SevenNet-0 (machine-learned potential) predicts that Cs₄H₃F in I4/mmm (remark: without LO-TO splitting) has a highest phonon wavenumber at q = 0 (without LO–TO splitting) of 666 1/cm.
AK13 gives K₂NaLiS₂ in P4̄m2 (remark: doubtful) a hole eff. mass (directional harmonic avg.) of 2.220 m_0.
DFT-r2SCAN gives Ba₂CoGa in R3m (constrained to the Ba₂PtGa lattice) (remark: doubtful) a ⟨v_F⟩ of 1.826 10⁵ m/s.
DFT-HSE06 predicts that Y₂Ir₂In in Immm (-3% (100) biaxial strain) has a calculated band gap of 0.00 eV.